Calculated properties

According to SCAN, RuFeSi₄ (P4/mmm) (superlattice with a 1 + 1 repeat) has a 589 nm reflectivity of 42.15 %, a refractive index at 589 nm of 3.938, an optical constant k at λ = 589 nm of 1.688, a refractive index at 193 nm of 2.672 and an optical constant k at λ = 193 nm of 2.859. At the DFT (PBEsol) level, RuSi₂ (P4/mmm) shows a 589 nm reflectivity of 38.73 %, a refractive index at 589 nm of 3.803, an optical constant k at λ = 589 nm of 1.325, a refractive index at 193 nm of 2.375 and an optical constant k at λ = 193 nm of 2.938. At the DFT (PBEsol) level, NiCoTa₄ (Cmmm) (superlattice with a 2 + 2 repeat) shows a 589 nm reflectivity of 60.61 %, a refractive index at 589 nm of 3.471, an optical constant k at λ = 589 nm of 3.906, a refractive index at 193 nm of 1.614 and an optical constant k at λ = 193 nm of 2.604. At the DFT (PBEsol) level, TaNbZn4Tl2 (P4/mmm) (1 + 1 superlattice) (remark: doubtful: the k-mesh, or the interpolation on it, may be too coarse) shows a 589 nm reflectivity of 52.38 %, a refractive index at 589 nm of 4.204 and an optical constant k at λ = 589 nm of 2.869. At the MS-PBEl level, Ga2SnBi2 (I4/mmm) shows a 589 nm reflectivity of 84.07 %, a refractive index at 589 nm of 1.967, an optical constant k at λ = 589 nm of 6.371, a refractive index at 193 nm of 0.334 and an optical constant k at λ = 193 nm of 2.114. At the SCAN level, AgCu2InBi2 (P-4m2) shows a 589 nm reflectivity of 71.77 %, a refractive index at 589 nm of 2.114, an optical constant k at λ = 589 nm of 4.500, a refractive index at 193 nm of 0.858 and an optical constant k at λ = 193 nm of 1.877. According to r2SCAN meta-GGA, ZrTiTe2 (P-6m2) (4 + 4 superlattice) has a 589 nm reflectivity of 44.54 %, a refractive index at 589 nm of 3.379, an optical constant k at λ = 589 nm of 2.280, a refractive index at 193 nm of 1.853 and an optical constant k at λ = 193 nm of 2.198. At the MS-B86bl level, GaHf₂ (I4/mcm) shows a 589 nm reflectivity of 42.61 %, a refractive index at 589 nm of 3.014, an optical constant k at λ = 589 nm of 2.213, a refractive index at 193 nm of 2.378 and an optical constant k at λ = 193 nm of 2.703. At the DFT (PBEsol) level, BaPdRuSiGe (C222) (2 + 2 superlattice) shows a 589 nm reflectivity of 46.80 %, a refractive index at 589 nm of 3.001, an optical constant k at λ = 589 nm of 2.561, a refractive index at 193 nm of 1.777 and an optical constant k at λ = 193 nm of 1.611. According to HSE06+BSE, chalcopyrite AlCuS₂ has a 589 nm reflectivity of 19.14 % and a refractive index at 589 nm of 2.555. Experimentally, it has a refractive index of 2.4 (chalcopyrite). At the DFT (PBEsol) level, Cu₃Ni (I4/mmm) shows a 589 nm reflectivity of 64.00 %, a refractive index at 589 nm of 2.322, an optical constant k at λ = 589 nm of 3.842, a refractive index at 193 nm of 1.166 and an optical constant k at λ = 193 nm of 1.794. According to DFT (PBEsol), NbWGa (I4mm) has a 589 nm reflectivity of 50.06 %, a refractive index at 589 nm of 3.953, a refractive index at 193 nm of 1.711 and an optical constant k at λ = 193 nm of 3.005. According to DFT (PBEsol), Al2Ga2N2PAs (Cm) (2 + 2 superlattice) has a 589 nm reflectivity of 25.61 %, a refractive index at 589 nm of 3.007, an optical constant k at λ = 589 nm of 0.338, a refractive index at 193 nm of 2.041 and an optical constant k at λ = 193 nm of 2.398. According to LAK, ZnMnZr₂ (P4/mmm) has a 589 nm reflectivity of 50.13 %, a refractive index at 589 nm of 4.162, an optical constant k at λ = 589 nm of 2.596, a refractive index at 193 nm of 1.233 and an optical constant k at λ = 193 nm of 2.311. At the r2SCAN meta-GGA level, HfTaMn2 (P4/mmm) shows a 589 nm reflectivity of 52.91 % and a refractive index at 193 nm of 1.442. At the WC level, PdTa₂ (I4/mcm) shows a 589 nm reflectivity of 59.80 %, a refractive index at 589 nm of 3.165, an optical constant k at λ = 589 nm of 3.761, a refractive index at 193 nm of 1.747 and an optical constant k at λ = 193 nm of 2.186. At the BEEF-vdW level, SnNiN₂ (I4̄2d) shows a 589 nm reflectivity of 47.18 %, a refractive index at 589 nm of 1.791, an optical constant k at λ = 589 nm of 2.403, a refractive index at 193 nm of 1.500 and an optical constant k at λ = 193 nm of 1.290. At the r2SCAN meta-GGA level, CdHgOTe (I212121) (1 + 1 superlattice) shows a 589 nm reflectivity of 35.21 %, a refractive index at 589 nm of 3.098, an optical constant k at λ = 589 nm of 1.528, a refractive index at 193 nm of 1.787 and an optical constant k at λ = 193 nm of 1.824. At the DFT (PBEsol) level, TaPd2Ni (I4/mmm) shows a 589 nm reflectivity of 57.32 %, a refractive index at 589 nm of 4.963, an optical constant k at λ = 589 nm of 3.310, a refractive index at 193 nm of 1.299 and an optical constant k at λ = 193 nm of 2.373. At the rSCAN level, NiCoRh₂Mo₄ (Pmm2) (superlattice with a 1 + 1 repeat) shows a 589 nm reflectivity of 62.74 %, a refractive index at 589 nm of 4.654, an optical constant k at λ = 589 nm of 4.242, a refractive index at 193 nm of 1.019 and an optical constant k at λ = 193 nm of 2.754. At the r2SCAN meta-GGA level, GaCoFeMn (I4̄m2) (superlattice with a 3 + 3 repeat) shows a 589 nm reflectivity of 50.50 %, a refractive index at 589 nm of 3.043, an optical constant k at λ = 589 nm of 2.871, a refractive index at 193 nm of 1.620 and an optical constant k at λ = 193 nm of 1.823. At the r2SCAN meta-GGA level, AgCuTh₂AsPO₂ (Pm) (superlattice with a 2 + 2 repeat) shows a 589 nm reflectivity of 43.68 %, a refractive index at 589 nm of 4.588, an optical constant k at λ = 589 nm of 1.167, a refractive index at 193 nm of 2.118 and an optical constant k at λ = 193 nm of 1.621. At the SCAN level, GaNbZr (P4/nmm) shows a 589 nm reflectivity of 48.31 %, a refractive index at 589 nm of 3.103, an optical constant k at λ = 589 nm of 2.679, a refractive index at 193 nm of 1.781 and an optical constant k at λ = 193 nm of 1.851. At the mBEEF level, IrSn2 (Fm-3m) shows a 589 nm reflectivity of 48.82 %, a refractive index at 589 nm of 2.261, an optical constant k at λ = 589 nm of 2.653, a refractive index at 193 nm of 1.488 and an optical constant k at λ = 193 nm of 2.821.